{"formula": "CdMg2O16W4Zn", "sg": "C2", "xc": "RPBE", "remark": "doubtful: it includes the strain energy of another functional's geometry", "formation energy per atom [eV per atom]": -1.97}